Simulation summary

formula  space group  case  method  remark  surface formation energy [J/m^2]
Pd4NiAl5(110) slab  P4/mmm  4.2 Å film  SevenNet-0 (machine-learned potential)  -  1.24
ordered Mg0.25Hg0.25Zn0.5S(11-20) slab  R3m  7.8 Å film  LDA  doubtful: it includes the strain energy of another functional's geometry  0.55
HfNi2Te3(001) slab  C2/m  14.2 Å film  LDA  doubtful: it includes the strain energy of another functional's geometry  0.61
Sc2GeS(10-10) slab  R-3m  6.4 Å film  HSE06  doubtful: it includes the strain energy of another functional's geometry  1.57
CdHg4STe4  Imm2  (100) surface, 9.0 Å film  r2SCAN  -  0.17
ordered AlP0.5As0.5(110) slab  I-42d  5.9 Å film  r2SCAN  -  1.00
Rb3LaCl6(010) slab  C2/m  12.0 Å film  PET-OMAD-S (machine-learned potential)  -  0.13
Ca3Au2AgIn3(10-10) slab  P-62m  13.7 Å film  WC  doubtful: it includes the strain energy of another functional's geometry  1.10
CsTlTe  P3m1  (11-20) surface, 9.9 Å film  r2SCAN+SOC  -  0.15
Ni3P  Cmcm  (001) surface, 16.4 Å film  r2SCAN  -  2.13
Rb2TeO2F4(110) slab  C2/m  10.4 Å film  HSE06  -  0.15
VNiGa(11-20) slab  P-6m2  10.1 Å film  MACE-MPA-0 (machine-learned potential)  -  1.81